DFT results

compound	space group	case	functional	remark	result	measured
anti-CdI2-type Ti2O	P-3m1	-	BEEF-vdW	without LO-TO splitting	highest Γ-point phonon frequency 473 cm-1	-
cubic MgHg3S4	P-43m, #215	-	HSE12	-	theoretical band gap E_g 1.7 eV	-
hexagonal Zr2As	P-62m, #189	-	r2SCAN meta-GGA	-	volumetric mass density 7.162 g/cm^3; mean nearest-neighbour distance 2.787 Å; a 7.337 Å; cell parameter along the c axis 3.840 Å; mean distance between the Zr site and its first-shell neighbors 3.072 Å	-
CsRb2KF4	Imm2	-	PET-MAD-S 1.6 (machine-learned potential)	-	average volume per atom 23 Å3/atom	-
rhombohedral potassium niobate	-	-	DFT (PBEsol)	-	static dielectric constant ε_0 44	KNbO3 (perovskite, Amm2): static permittivity 700 (298 K)
tetragonal Rh2ZnIn	P4/mmm, #123	(110) biaxial strain, ε = +2%	DFT-LDA	without LO-TO splitting	highest Γ-point phonon frequency 219 cm-1	-
orthorhombic CaMgSe2	Cmcm, #63	-	LMBJ	-	harmonic mean of the directional hole effective masses 0.535 m₀	-
Cu2SiS3	Cmc21	-1% uniaxial strain along [100]	DFT (PBEsol)	-	static dielectric constant ε_0 11	-